First-principles data

PBEsol+SOC gives V2Fe3Al [No. 123] a DOS near EF (about ±0.2 eV) of 0.849 states/eV per atom, a max. atomic spin moment ms of 0.835 Bohr magnetons and a maximum on-site orbital magnetic moment (absolute value) of 0.009 Bohr magnetons.

PBEsol+SOC gives UNi2P2 [No. 139] (uniaxial strain ε = +2.25% along [110]) a DOS near EF (about ±0.2 eV) of 1.337 states/eV per atom, a max. atomic spin moment ms of 1.250 Bohr magnetons and a maximum on-site orbital magnetic moment (absolute value) of 1.519 Bohr magnetons.

HSE gives VNb3Mo3Al [No. 146] a DOS near EF (about ±0.2 eV) of 0.430 states/eV per atom.

r²SCAN predicts that Co7Sn [No. 225] has a DOS near EF (about ±0.2 eV) of 0.655 states/eV per atom, a DOS spin polarization near EF of -45.46 % and a max. atomic spin moment ms of 1.873 Bohr magnetons.

DFT-LDA predicts that nickeline (NiAs) [P63/mmc] has a DOS near EF (about ±0.2 eV) of 0.569 states/eV per atom and an avg. Fermi velocity vF of 5.373 10⁵ m/s.

optB86b-vdW predicts that Al4SnC2Se [No. 187] has a DOS near EF (about ±0.2 eV) of 0.153 states/eV per atom.

OFR2 gives CuIn2Bi [R3m] (at 3 GPa) a DOS near EF (about ±0.2 eV) of 0.430 states/eV per atom and an avg. Fermi velocity vF of 9.127 10⁵ m/s.

vdW-DF2 predicts that RuOCl2 [No. 71] has a DOS near EF (about ±0.2 eV) of 0.280 states/eV per atom and an avg. Fermi velocity vF of 6.450 10⁵ m/s.